First-principles data

We ran HSE06 on r2SCAN geometries on an O atom (bonded to 1 Ga and 2 Zn at 1.80 to 1.91 Å) in amorphous Ga-Zn-O with Ga:Zn = 1:2 (melt-quench model no. 5, without defects) (remark: such values missed their lab check; a learned potential made the glass; the sign means little, as η is near 1) and found that its ¹⁷O NMR quadrupolar coupling parameter C_Q is 5.46 MHz.

We ran HSE06 on r2SCAN geometries on an O atom (bonded to 1 Ga and 2 Zn; 3.02 Å from the defect) at an O vacancy (charge +2; the missing O was bonded to 2 In and 1 Ga; nearest metals Ga at 2.0 Å, In at 2.4 Å, In at 2.4 Å, Zn at 3.1 Å and Ga at 3.3 Å) in amorphous indium gallium zinc oxide with an atomic ratio of In:Ga:Zn = 2:1:2 (remark: such values missed their lab check; a learned potential made the glass) and found that its ¹⁷O NMR quadrupolar coupling parameter C_Q is 1.70 MHz.

We ran LAK on r2SCAN geometries on an O atom (bonded to 3 Ga; 2.50 Å from the defect) at interstitial H (charge -1; as H on metal; nearest metals Zn at 1.6 Å, Ga at 2.1 Å, Ga at 2.4 Å, Zn at 3.0 Å and Zn at 3.1 Å) in amorphous Ga-Zn-O with Ga:Zn = 1:1 (remark: such values missed their lab check; a learned potential made the glass; usually not the lowest form at this charge) and found that its ¹⁷O NMR quadrupolar coupling parameter C_Q is 5.53 MHz.

We ran HSE06 on r2SCAN geometries on an O atom (bonded to 4 Zn; 3.59 Å from the defect) (the higher in coupling of 2 such) at interstitial H (charge -1; as a hydroxyl; nearest metals Zn at 2.3 Å, Zn at 2.5 Å, Zn at 2.8 Å, Zn at 3.0 Å and Zn at 3.4 Å) in amorphous Ga-Zn-O with Ga:Zn = 1:5 (remark: such values missed their lab check; a learned potential made the glass; metals trap two of the electrons, and in HSE06 such forms are almost never as stable as charge +1; includes a lasting rearrangement of the glass) and found that its ¹⁷O NMR quadrupolar coupling parameter C_Q is 2.57 MHz.

When an O atom (bonded to 2 In and 2 Ga; 2.80 Å from the defect) at interstitial H (charge -1; as a hydroxyl; nearest metals Ga at 2.5 Å, Ga at 2.6 Å, Ga at 2.6 Å, In at 2.8 Å and In at 2.8 Å) in amorphous indium gallium zinc oxide with an atomic ratio of In:Ga:Zn = 3:2:1 is calculated with r²SCAN (remark: such values missed their lab check; a learned potential made the glass; it may ionize in a larger cell; metals trap two of the electrons, and in HSE06 such forms are almost never as stable as charge +1; includes a lasting rearrangement of the glass), the ¹⁷O NMR quadrupolar coupling parameter C_Q is -2.29 MHz and the asymmetry parameter of the nuclear quadrupole interaction is 0.26.

When an O atom (bonded to 2 In and 1 Ga; 2.02 Å from the defect) at two interstitial H from a split H2 (charge 0; as one H on metal and a hydroxyl; the metals nearest to either H are In at 1.7 Å, Zn at 2.5 Å, Ga at 2.6 Å, In at 2.6 Å and Ga at 3.0 Å) in amorphous indium gallium zinc oxide with an atomic ratio of In:Ga:Zn = 2:1:1 is calculated with r²SCAN (remark: such values missed their lab check; a learned potential made the glass; the structure isn't a minimum in HSE06), the ¹⁷O NMR quadrupolar coupling parameter C_Q is 2.67 MHz and the asymmetry parameter of the nuclear quadrupole interaction is 0.50.

When an O atom (bonded to 4 In; 3.38 Å from the defect) at an O vacancy (charge +2; the missing O was bonded to 4 In; nearest metals In at 2.3 Å, In at 2.7 Å, In at 2.7 Å, In at 2.8 Å and In at 3.4 Å) in amorphous In-Zn oxide (In:Zn = 5:1) is calculated with LAK on r2SCAN geometries (remark: such values missed their lab check; a learned potential made the glass), the ¹⁷O NMR quadrupolar coupling parameter C_Q is 1.71 MHz.

When an O atom (bonded to 3 Ga; 3.08 Å from the defect) at interstitial H (charge +1; as a hydroxyl; nearest metals Ga at 2.5 Å, Ga at 2.5 Å, Ga at 2.8 Å, Zn at 3.1 Å and Zn at 3.3 Å) in amorphous Ga-Zn oxide (Ga:Zn = 5:1) is calculated with LAK on r2SCAN geometries (remark: such values missed their lab check; a learned potential made the glass), the ¹⁷O NMR quadrupolar coupling parameter C_Q is 4.87 MHz.

When an O atom (bonded to 2 In and 1 Ga at 1.81 to 2.15 Å) in amorphous In-Ga-O with In:Ga = 1:2 (melt-quench model no. 6, without defects) is calculated with HSE06 on r2SCAN geometries (remark: such values missed their lab check; a learned potential made the glass), the ¹⁷O NMR quadrupolar coupling parameter C_Q is -4.25 MHz.

We ran HSE06 on r2SCAN geometries on an O atom (bonded to 1 In and 2 Ga; 2.78 Å from the defect) at an O vacancy (charge +2; the missing O was bonded to 3 Ga; nearest metals Ga at 1.4 Å, Ga at 2.2 Å, Ga at 2.4 Å, Ga at 3.4 Å and Ga at 3.5 Å) in amorphous In-Ga-O with In:Ga = 1:5 (remark: such values missed their lab check; a learned potential made the glass; the structure isn't a minimum in HSE06; includes a lasting rearrangement of the glass) and found that its ¹⁷O NMR quadrupolar coupling parameter C_Q is -5.52 MHz.

When an O atom (bonded to 3 In and 1 Zn; 2.54 Å from the defect) at interstitial H (charge -1; as H on metal; nearest metals Zn at 1.7 Å, Zn at 1.9 Å, In at 2.3 Å, Zn at 2.5 Å and Zn at 3.1 Å) in amorphous indium gallium zinc oxide with an atomic ratio of In:Ga:Zn = 5:1:6 is calculated with LAK on r2SCAN geometries (remark: such values missed their lab check; a learned potential made the glass; usually not the lowest form at this charge; includes a lasting rearrangement of the glass), the ¹⁷O NMR quadrupolar coupling parameter C_Q is -1.68 MHz.

When an O atom (bonded to 1 In, 2 Ga and 1 Zn; 3.30 Å from the defect) at an O vacancy with one H 3.1 Å away (charge -1; as H on metal; the missing O was bonded to 3 Ga; the metals nearest to the vacant site are Ga at 1.6 Å, Ga at 2.3 Å, Ga at 2.6 Å, Ga at 3.0 Å and Zn at 3.2 Å) in amorphous indium gallium zinc oxide with an atomic ratio of In:Ga:Zn = 1:4:1 is calculated with LAK on r2SCAN geometries (remark: such values missed their lab check; a learned potential made the glass; it may ionize in a larger cell; metals trap two of the electrons, and in HSE06 such forms are almost never as stable as charge +1; includes a lasting rearrangement of the glass), the ¹⁷O NMR quadrupolar coupling parameter C_Q is 1.31 MHz.

We ran LAK on r2SCAN geometries on an O atom (bonded to 3 In; 3.09 Å from the defect) at an O vacancy holding one H (charge -1; as H on metal; the missing O was bonded to 2 In, 1 Ga and 1 Zn; nearest metals Zn at 2.0 Å, Ga at 2.1 Å, In at 2.3 Å, In at 2.5 Å and In at 3.2 Å) in amorphous indium gallium zinc oxide with an atomic ratio of In:Ga:Zn = 3:1:1 (remark: such values missed their lab check; a learned potential made the glass; it may ionize in a larger cell; metals trap two of the electrons, and in HSE06 such forms are almost never as stable as charge +1) and found that its ¹⁷O NMR quadrupolar coupling parameter C_Q is 3.23 MHz.

We ran HSE06 on r2SCAN geometries on an O atom (bonded to 2 In and 1 Ga; 3.83 Å from the defect) at interstitial H (charge -1; as a hydroxyl; nearest metals Ga at 2.3 Å, Ga at 2.6 Å, In at 2.6 Å, Ga at 2.7 Å and In at 2.7 Å) in amorphous In-Ga oxide (In:Ga = 1:1) (remark: such values missed their lab check; a learned potential made the glass; metals trap two of the electrons, and in HSE06 such forms are almost never as stable as charge +1; includes a lasting rearrangement of the glass) and found that its ¹⁷O NMR quadrupolar coupling parameter C_Q is 5.44 MHz.

We ran HSE06 on r2SCAN geometries on an O atom (bonded to 1 In and 2 Ga; 3.11 Å from the defect) at an O vacancy (charge +2; the missing O was bonded to 2 In, 1 Ga and 1 Zn; nearest metals In at 2.3 Å, In at 2.6 Å, Zn at 2.7 Å, Ga at 2.7 Å and In at 3.4 Å) in amorphous indium gallium zinc oxide with an atomic ratio of In:Ga:Zn = 2:3:1 (remark: such values missed their lab check; a learned potential made the glass) and found that its ¹⁷O NMR quadrupolar coupling parameter C_Q is 5.04 MHz.

When an O atom (bonded to 1 In, 1 Ga and 2 Zn; 3.64 Å from the defect) at an O vacancy holding one H (charge -1; as H on metal; the missing O was bonded to 1 In and 3 Zn; nearest metals Zn at 2.0 Å, Zn at 2.2 Å, In at 2.2 Å, Zn at 2.4 Å and Zn at 3.2 Å) in amorphous indium gallium zinc oxide with an atomic ratio of In:Ga:Zn = 2:1:3 is calculated with LAK on r2SCAN geometries (remark: such values missed their lab check; a learned potential made the glass; it may ionize in a larger cell; metals trap two of the electrons, and in HSE06 such forms are almost never as stable as charge +1), the ¹⁷O NMR quadrupolar coupling parameter C_Q is -2.15 MHz.